- atomic Al adsorbed on Al/Co-terminated CoAl(110) precovered with 6.6 O per nm², 0.91 nm² cell: optB88-vdW//rev-vdW-DF2 (remark: the same calculation in rev-vdW-DF2 missed its lab check on clean surfaces) formation energy relative to Al(s) -0.98 eV, adsorption energy relative to that on the clean surface (positive = destabilized) -0.38 eV
- amorphous In-Ga-Zn oxide (In:Ga:Zn = 2:3:1), Ga atom (bonded to 4 O at 1.84 to 1.87 Å), defect-free, quenched sample 4: r2SCAN with semicore states (remark: such values missed their lab check; a learned potential made the glass) ⁷¹Ga quadrupolar coupling constant C_Q 8.7 MHz
- tetragonal SrTiO3 (I4/mcm, #140), Au substituting for Ti, net spin 1 μB at charge -2 and 0 μB at charge -3: r2SCAN meta-GGA (remark: one charge is never the lowest (negative U); depends on the cell's size; may include a distortion of the host itself) mass-weighted atomic displacement between the relaxed -2 and -3 charge states 15.63 amu^½ Å, largest shift in atomic position between the relaxed -2 and -3 charge states 0.93 Å
- HfO2 (Pca21), C on O's site next to N on O's site, in its lowest form at each charge: HSE06 hybrid DFT (remark: not checked against measurements) V_rel (q = +1, EF = VBM) 5.3 Å³, relaxation volume at charge +1, Fermi level at the bottom of the conduction band 6.7 Å³, biaxial strain coefficient of the formation energy ((001) plane, tensile strain positive) in charge state +1, Fermi energy at the valence-band maximum -299 meV/%, first derivative of the defect formation energy with respect to tensile strain, [100] uniaxial stress, q = +1, Fermi level pinned at the top of the valence band -139 meV/%
- amorphous In-Zn-O with In:Zn = 1:1, O atom (bonded to 3 In and 1 Zn; 3.80 Å from the defect) at interstitial H (charge -1; as H on metal; nearest metals In at 1.9 Å, Zn at 2.0 Å, In at 2.2 Å, In at 3.0 Å and In at 3.4 Å): LAK on r2SCAN geometries (remark: such values missed their lab check; a learned potential made the glass; usually not the lowest form at this charge; includes a lasting rearrangement of the glass) C_Q(¹⁷O) 1.83 MHz
- the gas-phase ligand exchange MoF5 + SiH2I2 → MoF4I + SiH2FI: ωB97X-D3(BJ) doublet TS entropy relative to isolated reactants (T = 298 K, p = 1 bar) -186.1 J/(mol K), ΔZPE‡ (doublet, relative to separated reactants) 4.5 kJ mol⁻¹
- gaseous LaEt2(OH), name: diethyl(hydroxo)lanthanum: ωB97X-D3(BJ) zero-point vibrational energy (ZPVE) 3.723 eV
- hydroxylated wurtzite ZnO(0001) (5.6 bridging OH/nm²), surface Zn atom (bonded to 3 O, and to C of the adsorbate; 1.2 Å below the adsorbate-free surface's top heavy atom) beside intact adsorbed acetylacetone (enol), coverage 0.92 per nm²: r2SCAN on r2SCAN+rVV10 geometries (remark: the slab has an unscreened polarization field; at best metastable, as a reacted form is lower; a bond of the surface opens) Bader charge on Zn in the ground state 1.18 e, Bader charge of Zn with the core hole (hole charge included) 1.72 e
- α-quartz SiO2(10-10) with 7.6 vicinal silanols per nm², C atom (bonded to 3 H and Al; C-Al 1.95 Å) of intact adsorbed AlMe2Cl, coverage 0.76 per nm²: PBEsol ΔSCF on r2SCAN+rVV10 geometries (remark: not checked against measurements) C 1s XPS chemical shift vs. gas-phase Al(CH3)2Cl (its C bonded to 3 H and Al) -1.31 eV
- the aqueous cleavage of the Ge-Si bond of GeH2F-SiH3 (a cluster model of SiGe) by HF2⁻, 3 further explicit waters, etchant at 1 mol/L, a second alternative to the lowest path found, associative path: PBE0-D3(BJ)/SMD//B3LYP-D4 (remark: this method missed its lab check; rough, as a constrained structure stands in for a saddle; ωB97M-V's barriers for Ge and SiGe are far above those from measured etch rates) Δ‡G at 25 °C (greatest increase from the reactants or any preceding local minimum) 153.5 kJ mol⁻¹
- hexagonal SiC (4H, P6₃mc) containing 3.8×10²⁰ Te atoms/cm³ in place of 0.781% of the C atoms, periodic array of neutral dopants, site beside 4 Si (hexagonal), at the undoped r2SCAN lattice, site symmetry m: r2SCAN meta-GGA (remark: not checked against measurements; another form is close in energy, and other methods may prefer it) mean nearest-neighbour distance of tellurium 2.384 Å, shortest Te nearest-neighbor distance 2.344 Å, maximum nearest-neighbor (NN) distance d_max of Te 2.494 Å, Te off-center displacement 0.16 Å, average distance from the original host atom to its nearest neighbors before substitution 1.886 Å, average linear lattice expansion if the cell were free to relax 0.275 %
- rutile TiO2 (P42/mnm, #136), vanadium substituting for Ti, net spin 0 μB at charge +1 and 1 μB at charge 0: r2SCAN meta-GGA (remark: depends on the cell's size; such values missed their lab check) reorganisation energy λ for q = +1, starting at the q = 0 equilibrium geometry 0.96 eV, S (q = +1, from the q = 0 geometry) 24, effective phonon energy at charge +1, +1/0 configuration coordinate 33 meV, effective phonon energy at charge 0, +1/0 configuration coordinate 28 meV